Computed values

When a Mn2Co3Ge(010) slab in Cmmm, orthorhombic is calculated with DFT (r2SCAN), the work function Φ is 4.56 eV.
We ran hybrid DFT (HSE06) on Y10Th5H4O20F6 in C2/m, monoclinic and found that its mean atomic volume is 13.5 Å³ per atom.
We ran hybrid DFT (HSE06) on BeSiAs2 in Pna2_1, orthorhombic and found that its computed Eg^dir is 1.32 eV, its computed band gap in the presence of spin-orbit coupling is 1.21 eV, its crystallographic density Dx is 4.12 g/cc and its decomposition energy ΔEd (compound minus competing phases) is 14 meV atom⁻¹.
When a (121) slab of chrysoberyl (beryllium aluminium oxide) is calculated with DFT (r2SCAN), the surface energy is 2.01 J/m².
When BaCu2Se2 in I4/mmm, tetragonal is calculated with DFT (r2SCAN), the rigidity modulus is 22 GPa and the Young's modulus is 60 GPa.
When CmN in Fm-3m, cubic is calculated with DFT (r2SCAN), the mean atomic volume is 16.0 Å³ per atom.
When Fe2GaB2 in I4_1/amd, tetragonal (elements: metals) is calculated with DFT (r2SCAN), the lowest energy change on exchanging the positions of two dissimilar atoms is 2.04 eV.
We ran r2SCAN+rVV10 on KSb5S8 in Pc and found that its magnetization M is 0.00 Bohr magnetons per atom.
When ordered In0.875Al0.125P in F-43m, cubic is calculated with the study of doping limits (r2SCAN+rVV10, against HSE06's band edges), the n-type dopability limit below the conduction-band minimum (CBM) is -0.54 eV, the VBM-referenced Fermi energy at the hole-doping limit is -0.21 eV and the lower of the n-type and p-type doping limits is -0.54 eV.
When Hf2Os3Si in P63/mmc is calculated with DFT (r2SCAN), the B0 is 258 GPa.
We ran r2SCAN+U+rVV10 on BiFeO4 in I41md and found that its max. atomic moment is 3.99 μ_B, its net magnetization is 0.00 T and its energy of the lowest non-ferromagnetic order relative to the ferromagnetic state is -107 meV per magnetic atom.
We ran HSE06 with spin-orbit coupling on B5C6N5 in Cm, monoclinic and found that its computed bandgap energy is 1.31 eV.